First-principles data

* CaAgF4 (I4/mcm): HSE net moment 0.0 μB per atom
* Ti2O3 (Immm): r2SCAN+U net moment 0.0 μB per atom
* MoMn4Fe3 (Fmmm): r²SCAN net moment 0.8 μB per atom
* Mn2PtAl (Cmcm): r²SCAN net moment 0.0 μB per atom
* Y2Tc2O7 (Fd-3m): HSE net moment 0.0 μB per atom
* ZrNbMoN5 (C2/m): r²SCAN net moment 0.0 μB per atom
* Y2NiSiO6 (C2/c): r2SCAN+U (remark: the magnetic order is undecided) net moment 0.2 μB per atom
* Ni6ZnSn (P-6m2): r²SCAN (remark: the magnetic order is undecided) net moment 0.0 μB per atom